1. bare monoclinic ZrO2(-111), intact adsorbed aniline, coverage 0.75 per nm²: r2SCAN on r2SCAN+rVV10 geometries shift of the vacuum level by the adsorbate (relative to the adsorbate-free surface) -0.64 eV
2. wet-etch step in which HCl in water breaks the Ge-O bond of the GeO2 cluster model GeCl2(OH)-OGeH3, with 3 extra water molecules treated explicitly, 1 mol L⁻¹ preassembled etchant, via an associative pathway: r2SCAN-D4/SMD//B3LYP-D4 (remark: this method missed its lab check) Gibbs energy of the reactant complex relative to the separated reactants (25 °C) 10.7 kJ/mol, Gibbs energy of the first transition state relative to the separated reactants (Ge-Cl forms, 25 °C) 31.7 kJ/mol, Gibbs energy of the first intermediate relative to the separated reactants (adduct, 25 °C) 27.2 kJ/mol, Gibbs energy of the second intermediate relative to the separated reactants (adduct, 25 °C) 31.8 kJ/mol, Gibbs energy of the third transition state relative to the separated reactants (Ge-O breaks, 25 °C) 46.7 kJ/mol, Gibbs energy of the product complex relative to the separated reactants (25 °C) 29.4 kJ/mol
3. reaction TaO(NH2)(g) → TaO(g) + NH2(g): PBE0-D3(BJ)//ωB97X-D3(BJ) (remark: not checked against measurements) bond dissociation energy at 0 K 4.13 eV
4. amorphous InGaZnO4 of low density (4.75 g/cm³), O atom (bonded to 1 In and 2 Zn at 1.91 to 2.06 Å), defect-free, quenched sample 5: HSE06 on r2SCAN geometries (remark: such values missed their lab check; a learned potential made the glass) quadrupole coupling C_Q of ¹⁷O 5.45 MHz
5. a-Al2O3/a-SiO2 interface with a nearby oxygen vacancy, a-SiO2 side, 1.4 Å from interface 2, local coordination 1 Al + 1 Si: r²SCAN (remark: one site in one model; a metastable level in HSE06; not converged with the cell's size; the same calculation in HSE06 missed its lab check) transition level above valence band of amorphous Al2O3 (+2/+1) 2.75 eV, transition level above valence band of amorphous Al2O3 (+1/0) 1.73 eV
6. Co lattice-matched in-plane to an Pt(111) substrate: r2SCAN+rVV10 (remark: this method missed its lab check on wetting; the slab's magnetism may be an artefact) binding energy per atom of the first monolayer against free atoms (positive if bound) 4.64 eV, energy per atom to bury the first monolayer under the substrate's top layer -0.79 eV
7. the reaction IrO(chd)* → IrO* + chd* on Ir(211), chd: 1,3-cyclohexadiene: r2SCAN+rVV10//rev-vdW-DF2 (remark: this method puts whole depositions too far uphill) reaction energy (each species adsorbed separately) -1.24 eV
8. homogeneous gas reaction in which RhH(CO)3 oxidatively adds HI to afford RhH2I(CO)3: PBE0-D3(BJ)//ωB97X-D3(BJ) (remark: the same calculation in ωB97M-V missed its lab check on transition metals' reaction enthalpies; the path may end in a higher isomer of the product) reaction enthalpy at 298 K -81.0 kJ/mol
9. In-Zn-O in the amorphous phase (In:Zn at. ratio 1:1), In atom (bonded to 5 O; 2.26 Å from the defect) at an O vacancy (charge +2; the missing O was bonded to 4 In; nearest metals In at 2.1 Å, In at 2.3 Å, In at 2.6 Å, In at 2.7 Å and Zn at 3.0 Å): HSE06 on r2SCAN geometries (remark: such values missed their lab check, which had only other elements; a learned potential made the glass; includes a lasting rearrangement of the glass) quadrupole coupling C_Q of ¹¹⁵In 163 MHz
10. (0001)-oriented β-Si3N4 with surface concentrations of 6.0 × 10¹⁴ NH2/cm² and 6.0 × 10¹⁴ NH/cm², surface N atom (bonded to 2 Si, and to Zr of the adsorbate; 1.4 Å below the adsorbate-free surface's top heavy atom) beside the adsorbed product of the step N-H* + ZrCl4 → N-ZrCl3* + HCl, surface coverage 0.67 nm⁻²: r2SCAN on r2SCAN+rVV10 geometries (remark: the product may have lower forms) Bader charge of N (ground state) -2.11 e, Bader charge of N (with the core hole, counting its charge) -1.62 e
11. gas-phase reaction ZnCl2 + H2O → ZnCl(OH) + HCl: ωB97M(2)//PBE0-D3(BJ) (remark: not checked against measurements) reaction enthalpy at 298 K 82.6 kJ/mol
12. O-terminated TiN(111) (1 ML of O on the sites of the next N layer, with H on one third of the O atoms), reacted O2 (turned into HO2 (with H from the slab, on Ti)), surface coverage 1.08 nm⁻²: r2SCAN on r2SCAN+rVV10 geometries (remark: an idealized termination; other products may be lower) work function with the adsorbate 3.84 eV
13. gaseous SnF4(AsH3), name: (arsine)tetrafluorotin: PBE0-D3(BJ)//ωB97X-D3(BJ) (remark: not checked against measurements) vertical ionization energy 11.57 eV, adiabatic ionization energy (the cation is in loosely held pieces) 9.76 eV, vertical electron affinity 0.94 eV, adiabatic electron affinity (the anion is in loosely held pieces) 2.18 eV, anion vertical detachment energy (the anion is in loosely held pieces) 4.11 eV
14. the gas-phase dissociation IrOCl3⁻ → IrCl3 + O⁻: ωB97M-V//ωB97X-D3(BJ) (remark: not checked against measurements; unsure, as CCSD(T) disagrees; a ground state's spin is unsure) dissociation energy at 0 K 6.06 eV
15. free-standing HfO2 slab (parent phase: tetragonal P42/nmc, orientation: (001), cation layers: 7), pristine surface, indexed using lattice parameters 3.6, 3.6 and 5.2 Å: r2SCAN+rVV10 (remark: not checked against measurements; the k-mesh can miss a band edge) electron affinity (from the bulk band edge, mean of both faces) 3.17 eV
16. amorphous In2O3, O atom (bonded to 3 In; to 4 In without the defect; 3.58 Å from the defect) at an O vacancy holding one H (charge -1; as H on metal; the missing O was bonded to 3 In; nearest metals In at 1.8 Å, In at 1.9 Å, In at 2.2 Å, In at 3.5 Å and In at 3.5 Å): r²SCAN (remark: not checked against measurements; a learned potential made the glass; it may ionize in a larger cell; metals trap two of the electrons, and in HSE06 such forms are almost never as stable as charge +1; without the cell's charged background, about 0.2 eV higher per unit of positive charge; with the core hole its sign may differ) initial-state O 1s binding-energy shift (relative to its element's mean in the defect-free film) -0.20 eV, initial-state O 1s binding-energy shift (relative to the same atom without the defect) -0.26 eV